DFT-HSE06 run on β-trisilicon tetranitride, antimony replacing silicon, charge 0, spin 1/2, about Cs symmetry, nucleus: N with 3 Si at 1.75 Å, 2.92 Å from the atom with the most spin (remark: this charge is never the stable one) finished: atomic p spin population ρ_p (PAW sphere) = 0.018 electrons
DFT-HSE06 run on ferroelectric orthorhombic hafnium(IV) oxide, oxygen vacancy, charge +1, spin 1/2, on the O site with 3 Hf at a mean 2.10 Å, about C1 symmetry, nucleus: O with 3 Hf at 2.01 to 2.19 Å, 3.73 Å from the atom with the most spin (remark: the electron may be partly the host's own) finished: atomic p spin population ρ_p (PAW sphere) = 0.009 electrons
DFT-HSE06 run on α-quartz silicon(IV) oxide (P3_221), germanium replacing silicon next to aluminum replacing silicon, charge 0, spin 1/2, about C1 symmetry, nucleus: O with 1 Ge at 1.80 Å and 1 Al at 1.84 Å, with the most spin (remark: HSE06, which gave the structure, may spread the hole too far) finished: atomic p spin population ρ_p (PAW sphere) = 0.609 electrons